DFT results

perovskite NO2SrTa by PBE+SOC -> theoretical band gap 0.8 eV [experimental value: band gap 2.1 eV]
Bi2GeTe4, 2D form by HSE06 -> theoretical band gap 0.7 eV
N3Sc2Y (space group P-3m1), at a pressure of 12 GPa by SCAN -> theoretical band gap 0.2 eV
RbF (space group P63/mmc) by B3LYP -> theoretical band gap 6.9 eV [experimental value: RbF (cubic NaCl, Fm-3m): band gap 10.0 eV]
ScBN2 (space group P3m1) by PBE0 -> theoretical band gap 3.8 eV
H4O3Sr (space group Pmc21), +1.6% biaxial strain parallel to (100), zero out-of-plane strain by HSE06@PBE -> theoretical band gap 6.2 eV
BaO6PbTi2 (space group Pm) by GLLB-SC -> theoretical band gap 3.4 eV
BBaGaH2O3 (space group P63/m), constrained to the BaGaBO3F2 lattice by HSE06@PBE -> theoretical band gap 4.8 eV
O5SbTa (space group P1), P1 ordered phase, 67% dissimilar pairs by r2SCAN -> theoretical band gap 2.6 eV
InSb3Se2Te4, 2D form, uniaxial strain of +1.5% in the sheet plane, transverse to the shortest primitive vector, no Poisson relaxation by LDA -> theoretical band gap 0.4 eV
10H-SiC (space group P3m1) by HSE06@PBE -> theoretical band gap 3.0 eV [experimental value: SiC (4H, P63mc): band gap 3.26 eV (below 5 K)]
Te (space group Pm-3m), +2% biaxial strain parallel to (001), zero out-of-plane strain by LDA -> theoretical band gap 0.0 eV [experimental value: unstrained Te (P3121): band gap 0.34 eV (crystalline Te)]
Ga3Sb2As (space group P3m1) by PBEsol -> theoretical band gap 0.0 eV
BRh3Sc (space group Pm-3m) by PBE -> theoretical band gap 0.0 eV
FScSe3Zn2 (space group P-6m2), at a pressure of 2 GPa by PBEsol -> theoretical band gap 1.0 eV
Se5V2 (space group I4/mmm), at a pressure of 6 GPa by r2SCAN+rVV10 -> theoretical band gap 0.0 eV
AlNi2W (space group Fm-3m), constrained to the TiNi2Al lattice by revPBE -> theoretical band gap 0.0 eV
Co4Fe5Ni (space group Cmmm), +2.4% biaxial strain parallel to (001), zero out-of-plane strain by PBEsol -> theoretical band gap 0.0 eV
Ga6TeSe2S3, sheet, +0.8% uniaxial strain along a shortest lattice vector by optB88-vdW -> theoretical band gap 1.8 eV
As2GaIn2Sb (space group Cm), biaxially strained by +1.6% in the (100) plane by PBEsol -> theoretical band gap 0.0 eV
Au3Co3Fe2 (space group Pmmm) by PBE -> theoretical band gap 0.0 eV
MoTe2, 2D form by HSE06@PBE -> theoretical band gap 1.6 eV
ordered Ba0.5Ca0.5Zr0.5Ti0.5O3 (space group F-43m) by PBEsol+U -> theoretical band gap 2.6 eV
alpha-OSn (space group P4/nmm), uniaxial strain ∥ [001]: +2.4% by LDA (VWN) (remark: doubtful: the gap is so narrow that the bands may be crossed or inverted) -> theoretical band gap 0.1 eV [experimental value: unstrained OSn (P4/nmm): band gap 0.7 eV]
GaBP2 (space group P3m1), -2% uniaxial strain along [0001] by HSE06@PBE -> theoretical band gap 1.2 eV
BVO4 (space group Cmmm) by GW (G0W0 from PBE) -> theoretical band gap 0.9 eV
O6PbSrTiZr (space group F-43m), constrained to the BaSrTiZrO6 lattice by HSE06 -> theoretical band gap 3.9 eV
AuNiO2 (space group P63/mmc), under uniaxial strain of +3% in the [1-100] direction, other dimensions fixed by LDA -> theoretical band gap 0.0 eV
In3Al3N5P (space group P3m1), +1.6% biaxial strain in the (0001) plane by LDA -> theoretical band gap 0.0 eV
Si2GeO6 (space group C2), -3% biaxial strain in the (001) plane, other dimensions held by HSE06 -> theoretical band gap 6.6 eV
ordered Sn0.375Si0.125Ge0.5 (space group Cm) by WC -> theoretical band gap 0.0 eV
BaCrSb2 (space group I4/mmm), at a pressure of 6 GPa by WC -> theoretical band gap 0.0 eV